At the PBEsol on HSE06 geometries level, the $\mathrm{Sn_{Al}}$ defect in 2H-AlN (charge 0, spin 1/2, about Cs symmetry, nucleus: Al with 4 N at 1.88 to 1.89 Å, 3.06 Å from the atom with the most spin, mean of 2 alike) (remark: this charge is never the stable one) shows a ²⁷Al C$_{Q}$ of -2.02 MHz and a Voronoi spin population of the atom of 0.003 electrons.
At the HSE level, $\mathrm{Hf_{Al}}$–$\mathrm{Vac_{O}}$ in corundum (Al$_{2}$O$_{3}$) (charge -2, spin 1/2, about C1 symmetry, nucleus: Al with 3 O at 1.78 to 1.88 Å, 2.57 Å from the atom with the most spin) shows a ²⁷Al C$_{Q}$ of -15.0 MHz, a quadrupolar asymmetry parameter η$_{Q}$ of 0.59, a Voronoi spin population of the atom of 0.052 electrons, a s-orbital spin population in the atom's PAW sphere of 0.011 electrons, a p-orbital spin population in the atom's PAW sphere of 0.009 electrons and a d contribution to the site's PAW-sphere spin magnetisation of 0.003 electrons.